According to BEEF-vdW, CuSn5 in Cmmm (on the lattice of AgSn5) (remark: doubtful: it relaxed to a cell whose proportions differ from the given one's by over 8%) has a theoretical band gap of 0.00 eV.
According to BEEF-vdW, Al1 Br1 S1 in Pmn2_1 has a volume of 28.3 Å³ per atom.
At the PBEsol+DMFT level, Ag1 Ir1 Ti2 in P4/mmm shows a largest lasting moment of a d shell in the paramagnet of 0.232 μB, a largest instantaneous moment of a d shell of 1.635 μB and a mass enhancement of the quasiparticles of 1.231.
According to PET-MAD-S 1.6 (machine-learned potential), K1 Sb1 Se2 in C2/c has a shear modulus (Hill average) of 8.24 GPa, a Young's modulus (Hill average) of 20.92 GPa, a Poisson's ratio (Hill average) of 0.270, a longitudinal speed of sound in a polycrystal of 2.572 km/s, a transverse speed of sound in a polycrystal of 1.445 km/s and an elastic Debye temperature of 148.4 K.
At the r2SCAN+D3(BJ)-ATM level, ordered HfSi0.5Ge0.5O4 in I-4m2 shows an energy of formation of -3.15 eV per atom.
At the optB88-vdW level, Au1 In1 Ni2 in P4/mmm (remark: doubtful) shows a mean Fermi velocity of 3.710 10⁵ m/s.
At the DFT (PBEsol) level, Cd1 Rh3 in P6_3/mmc shows a volume of 14.7 Å³ per atom.
At the HSE06 hybrid DFT level, Cu1 Ru1 Ta4 W4 in Cmmm shows an energy of formation of -0.11 eV per atom.